Q: What does r²SCAN give for an O atom (bonded to 4 In; 3.99 Å from the defect) at interstitial H (charge -1; as a hydroxyl; nearest metals Zn at 2.6 Å, Zn at 2.6 Å, In at 2.6 Å, In at 2.6 Å and Ga at 2.7 Å) in amorphous oxide with a metal composition of In:Ga:Zn = 5:1:3 (remark: such values missed their lab check; a learned potential made the glass; metals trap two of the electrons, and in HSE06 such forms are almost never as stable as charge +1; includes a lasting rearrangement of the glass)?
A: The electric quadrupole coupling constant C_Q of the O-17 nucleus is 2.47 MHz and the quadrupole asymmetry parameter η is 0.67.

Q: What does LAK on r2SCAN geometries give for an O atom (bonded to 3 Ga; 3.21 Å from the defect) at an O vacancy holding two H (charge 0; as two H on metals; the missing O was bonded to 2 In and 1 Ga; nearest metals Ga at 1.7 Å, In at 2.2 Å, In at 2.2 Å, In at 3.6 Å and Ga at 3.7 Å) in a-In-Ga-O (cation ratio In:Ga = 1:1) (remark: such values missed their lab check; a learned potential made the glass)?
A: The electric quadrupole coupling constant C_Q of the O-17 nucleus is 5.31 MHz.

Q: What does r²SCAN give for an O atom (bonded to 4 In; 3.99 Å from the defect) at an O vacancy (charge +2; the missing O was bonded to 4 In; nearest metals In at 2.1 Å, In at 2.2 Å, In at 2.5 Å, In at 2.7 Å and In at 3.0 Å) in amorphous In-Ga-Zn oxide (In:Ga:Zn = 10:1:1) (remark: such values missed their lab check; a learned potential made the glass; includes a lasting rearrangement of the glass)?
A: The electric quadrupole coupling constant C_Q of the O-17 nucleus is 3.05 MHz and the quadrupole asymmetry parameter η is 0.83.

Q: What does r2SCAN with semicore states give for an O atom (bonded to 3 In and 1 Ga at 1.89 to 2.40 Å) in amorphous In-Ga-Zn oxide (In:Ga:Zn = 4:1:1) (defect-free, quenched sample 6) (remark: such values missed their lab check; a learned potential made the glass)?
A: The electric quadrupole coupling constant C_Q of the O-17 nucleus is -5.48 MHz.

Task: estimate the LAK on r2SCAN geometries result for an O atom (neighbours Ga at 1.85 Å (which has 4 O), Ga at 1.87 Å (4 O), Zn at 1.94 Å (3 O); 2.62 Å from the defect) at an O vacancy (charge 0; the missing O was bonded to 2 In, 1 Ga and 1 Zn; nearest metals Zn at 1.7 Å, In at 2.1 Å, In at 2.1 Å, Ga at 2.5 Å and In at 3.3 Å) in amorphous oxide with a metal composition of In:Ga:Zn = 1:2:1 (remark: such values missed their lab check; a learned potential made the glass; the sign means little, as η is near 1).
Answer: electric quadrupole coupling constant C_Q of the O-17 nucleus -4.20 MHz and quadrupole asymmetry parameter η 0.98

Task: estimate the LAK on r2SCAN geometries result for an O atom (bonded to 1 In, 1 Ga and 1 Zn; 3.07 Å from the defect) at an O vacancy with one H 2.6 Å away (charge -1; as H on metal; the missing O was bonded to 2 In and 2 Zn; the metals nearest to the vacant site are In at 1.6 Å, In at 2.0 Å, Zn at 2.2 Å, Zn at 2.3 Å and Ga at 3.4 Å) in amorphous InGaZnO4 with a low mass density of 5.24 g cm⁻³ (remark: such values missed their lab check; a learned potential made the glass; metals trap two of the electrons, and in HSE06 such forms are almost never as stable as charge +1).
Answer: electric quadrupole coupling constant C_Q of the O-17 nucleus -4.28 MHz

Q: What does HSE06 on r2SCAN geometries give for an O atom (bonded to 2 Ga and 1 Zn; 2.61 Å from the defect) at interstitial H (charge -1; as H on metal; nearest metals Ga at 1.6 Å, Zn at 1.9 Å, Ga at 3.0 Å, Ga at 3.2 Å and Ga at 3.2 Å) in a-Ga-Zn-O (cation ratio Ga:Zn = 5:1) (remark: such values missed their lab check; a learned potential made the glass; usually not the lowest form at this charge)?
A: The electric quadrupole coupling constant C_Q of the O-17 nucleus is 4.95 MHz.

Task: estimate the LAK on r2SCAN geometries result for an O atom (neighbours Ga at 1.91 Å (which has 5 O), In at 2.04 Å (5 O), In at 2.07 Å (5 O); 3.92 Å from the defect) at an O vacancy (charge +2; the missing O was bonded to 3 In and 1 Ga; nearest metals Ga at 1.8 Å, In at 2.1 Å, In at 2.1 Å, In at 2.6 Å and Ga at 3.8 Å) in amorphous In-Ga oxide (In:Ga = 2:1) (remark: such values missed their lab check; a learned potential made the glass; includes a lasting rearrangement of the glass).
Answer: electric quadrupole coupling constant C_Q of the O-17 nucleus 4.67 MHz and quadrupole asymmetry parameter η 0.80

Q: What does r²SCAN give for an O atom (bonded to 1 In and 2 Ga; 3.93 Å from the defect) at an O vacancy (charge +2; the missing O was bonded to 1 In and 2 Ga; nearest metals In at 1.9 Å, Ga at 2.2 Å, Ga at 2.7 Å, Ga at 3.4 Å and Ga at 3.5 Å) in amorphous In-Ga-Zn oxide (In:Ga:Zn = 3:2:1) (remark: such values missed their lab check; a learned potential made the glass; includes a lasting rearrangement of the glass)?
A: The electric quadrupole coupling constant C_Q of the O-17 nucleus is 4.07 MHz and the quadrupole asymmetry parameter η is 0.66.

Q: What does HSE06 on r2SCAN geometries give for an O atom (of a hydroxyl; neighbours Ga at 1.89 Å (which has 4 O), In at 2.35 Å (6 O), Zn at 2.38 Å (5 O); H at 0.970 Å; 0.97 Å from the defect) at interstitial H (charge +1; as a hydroxyl; nearest metals Ga at 2.4 Å, In at 2.7 Å, Ga at 3.0 Å, Zn at 3.1 Å and Ga at 3.4 Å) in amorphous oxide with a metal composition of In:Ga:Zn = 1:4:1 (remark: such values missed their lab check; a learned potential made the glass; the sign means little, as η is near 1)?
A: The electric quadrupole coupling constant C_Q of the O-17 nucleus is -6.34 MHz and the quadrupole asymmetry parameter η is 0.94.

Q: What does r²SCAN give for an O atom (bonded to 3 In; 2.84 Å from the defect) at an O vacancy holding two H (charge 0; as two H on metals; the missing O was bonded to 4 In; nearest metals In at 2.0 Å, In at 2.2 Å, In at 2.3 Å, In at 2.4 Å and In at 3.3 Å) in amorphous In2O3 (a-In2O3) (remark: such values missed their lab check; a learned potential made the glass)?
A: The electric quadrupole coupling constant C_Q of the O-17 nucleus is 4.95 MHz and the quadrupole asymmetry parameter η is 0.60.

Task: estimate the LAK on r2SCAN geometries result for an O atom (bonded to 2 In and 2 Zn; 2.86 Å from the defect) at interstitial H (charge +1; as a hydroxyl; nearest metals In at 2.6 Å, Zn at 2.6 Å, In at 2.7 Å, In at 2.7 Å and In at 3.0 Å) in a-In-Zn-O (cation ratio In:Zn = 2:1) (remark: such values missed their lab check; a learned potential made the glass; includes a lasting rearrangement of the glass).
Answer: electric quadrupole coupling constant C_Q of the O-17 nucleus 1.77 MHz